Calculated properties

Ga3P2As [P3m1] was studied in DFT-PBEsol, where its lowest zone-centre optic mode frequency (negative when imaginary) equals 60.00 1/cm.
cadmium(II) chloride (CdCl2) [R-3m] was studied in PBEsol+D3(BJ), where its lowest zone-centre optic mode frequency (negative when imaginary) equals 136.9 1/cm.
Within DFT-PBEsol, Ru4GeSi3 [R3] (-2% biaxial strain in the (0001) plane) is found to have a lowest zone-centre optic mode frequency (negative when imaginary) of 153.5 1/cm.
Within DFT-PBE, lanthanum(III) oxide (La2O3) [P-3m1] (+2.4% equibiaxial strain in (10-10)) is found to have a lowest zone-centre optic mode frequency (negative when imaginary) of 101.5 1/cm.
InGaPAs [R3m] was studied in PET-OMat-S (machine-learned potential), where its lowest zone-centre optic mode frequency (negative when imaginary) equals 53.94 1/cm.
Within DFT-PBEsol, cubic perovskite BiAlO3 [Pm-3m] (at 4 GPa) is found to have a lowest zone-centre optic mode frequency (negative when imaginary) of -156.4 1/cm, an ε∞ (isotropic average) of 8.081, an orientationally averaged refractive index in the long-wavelength limit of 2.843 and a birefringence (ne − no) of 0.000.
ordered Si0.5Ge0.5 [P3m1] (+3% biaxial strain parallel to (0001), zero out-of-plane strain) was studied in GFN1-xTB (tight binding), where its lowest zone-centre optic mode frequency (negative when imaginary) equals 51.40 1/cm.
Within DFT (r2SCAN), ScNi [Pm-3m] (+3% biaxial strain parallel to (001), zero out-of-plane strain) is found to have a lowest zone-centre optic mode frequency (negative when imaginary) of 176.1 1/cm.
zinc-blende cadmium(II) oxide (-1% equibiaxial strain in (110)) was studied in DFT-PBEsol, where its lowest zone-centre optic mode frequency (negative when imaginary) equals 336.6 1/cm.
CuAu-ordered Ga2AsSb [P-4m2] (+2.4% biaxial strain in the (001) plane, other dimensions held) was studied in DFT-PBEsol, where its lowest zone-centre optic mode frequency (negative when imaginary) equals 63.09 1/cm.
ordered Ba0.5Sr0.5O [R-3m] (-4.5% equibiaxial strain in (0001)) was studied in DFT-PBE, where its lowest zone-centre optic mode frequency (negative when imaginary) equals 77.90 1/cm and its ε∞ (isotropic average) equals 4.171.
Within PET-OMAD-S (machine-learned potential), a sheet of SnSSe is found to have a lowest zone-centre optic mode frequency (negative when imaginary) of 134.8 1/cm.
ordered CoGe0.25Si0.75 [R3] (pressurized to 16 GPa) was studied in DFT (LDA), where its lowest zone-centre optic mode frequency (negative when imaginary) equals 200.5 1/cm.
Within r²SCAN+rVV10, ordered WS1.5Se0.5 [P-3m1] (+2.4% equibiaxial strain in (0001)) is found to have a lowest zone-centre optic mode frequency (negative when imaginary) of 15.97 1/cm.
ordered Sc0.6Al0.4N [I4/mmm] was studied in PET-OMAD-S (machine-learned potential), where its lowest zone-centre optic mode frequency (negative when imaginary) equals 142.8 1/cm.
Within PET-OMAD-S (machine-learned potential), HfZr2CN2 [P3m1] is found to have a lowest zone-centre optic mode frequency (negative when imaginary) of 123.2 1/cm.
Within DFT-PBE, ReO3-type tungstic oxide ([110] axis strained uniaxially by -3%) is found to have a lowest zone-centre optic mode frequency (negative when imaginary) of -301.6 1/cm.
La3ScAg4 [Im-3m] was studied in PET-OMat-S (machine-learned potential), where its lowest zone-centre optic mode frequency (negative when imaginary) equals -33.60 1/cm.
CuAgNb2 [P4mm] was studied in PET-MAD-S 1.6 (machine-learned potential), where its lowest zone-centre optic mode frequency (negative when imaginary) equals 122.5 1/cm.
TaGaCd2P4 [Pmm2] was studied in PET-OMat-S (machine-learned potential), where its lowest zone-centre optic mode frequency (negative when imaginary) equals 40.27 1/cm.
Cu3Pd [Pm-3m] (cell parameters taken from PdAu3) was studied in DFT-PBE, where its lowest zone-centre optic mode frequency (negative when imaginary) equals 51.89 1/cm.
Within DFT-PBEsol, caesium peroxide (CsO) [Immm] ([001] axis strained uniaxially by +2%) is found to have a lowest zone-centre optic mode frequency (negative when imaginary) of 70.08 1/cm, an ε∞ (isotropic average) of 3.272 and an orientationally averaged refractive index in the long-wavelength limit of 1.809.
MgZnPI [P3m1] was studied in AM05, where its lowest zone-centre optic mode frequency (negative when imaginary) equals 62.17 1/cm.
ordered Al0.5Ga0.5P [P3m1] was studied in DFT-PBEsol, where its lowest zone-centre optic mode frequency (negative when imaginary) equals 85.76 1/cm, its ε∞ (isotropic average) equals 9.459 and its orientationally averaged refractive index in the long-wavelength limit equals 3.075.
Within DFT-PBE, ZnSrOTe [Cmcm] is found to have a lowest zone-centre optic mode frequency (negative when imaginary) of -202.9 1/cm.
Within DFT-PBEsol, ordered Si0.5Ge0.25Sn0.25 [Pmm2] is found to have a lowest zone-centre optic mode frequency (negative when imaginary) of 72.58 1/cm.
Within rigid-ion Morse (force field), SnTiSrBaO6 [Pmm2] (remark: doubtful) is found to have a lowest zone-centre optic mode frequency (negative when imaginary) of 102.3 1/cm.
Within DFT-PBE, ordered Sn0.125Si0.875C [Pm] (shear strain of +2.25% between the [010] and [001] directions) is found to have a lowest zone-centre optic mode frequency (negative when imaginary) of 120.7 1/cm, an ε∞ (isotropic average) of 7.518 and an orientationally averaged refractive index in the long-wavelength limit of 2.742.
MoVSe2 [P-3m1] was studied in MACE-MPA-0 (machine-learned potential), where its lowest zone-centre optic mode frequency (negative when imaginary) equals 155.1 1/cm.
Within PET-OMat-S (machine-learned potential), TaSi5C6 [P31m] is found to have a lowest zone-centre optic mode frequency (negative when imaginary) of 177.5 1/cm.
Within DFT (r2SCAN), VRbCl3 [P63/mmc] is found to have a lowest zone-centre optic mode frequency (negative when imaginary) of 23.79 1/cm.
Ga4Ni [I4/mmm] was studied in DFT (r2SCAN), where its lowest zone-centre optic mode frequency (negative when imaginary) equals 81.26 1/cm.